r²SCAN gives a 2D sheet of As₃BiSe₃Te₃ (constrained to the BiSb₃Se₃Te₃ lattice) a m_e* of 0.14 mₑ. GGA-PBE gives rhombohedral InO₃Sc (#161) a m_e* of 0.40 mₑ. GGA-PBEsol predicts that trigonal SeTe₂Zn₃ (#156) ((0001) biaxial strain, ε = +2%) has a m_e* of 0.09 mₑ. GGA-PBE gives pyrochlore bismuth stannate a m_e* of 0.39 mₑ. GGA-PBE gives ilmenite-type sodium niobate (remark: doubtful) a m_e* of 2.26 mₑ. revPBE+D3(BJ) predicts that trigonal GaInN₂ (#156) has a m_e* of 0.06 mₑ. mBJ predicts that rhombohedral O₈SiSn₃ (#148) ((0001) biaxial strain, ε = +2.4%) has a m_e* of 0.23 mₑ. When SiC (α, P63mc) is measured, the electron mass is 0.6 m_e (averaged effective mass). optB88-vdW gives 8H-silicon carbide (#186) a m_e* of 0.39 mₑ.